Simulation summary

| formula | space group | case | functional | remark | result |
|---|---|---|---|---|---|
| BiNbO₄ | Cmc2₁ | - | r²SCAN | doubtful | electron effective mass 1.02 mₑ |
| Zr₂WN | P6₃/mmc | - | MS-PBEl | - | formation enthalpy -0.57 eV/atom |
| ZnCrO₃ | R-3 | - | r2SCAN+rVV10 | - | net magnetic moment μ 0.40 μB/atom |
| Co2PdPt5 | I4/mmm | -1.2% uniaxial strain along [001] | AM05 | - | net magnetic moment μ 0.73 μB/atom |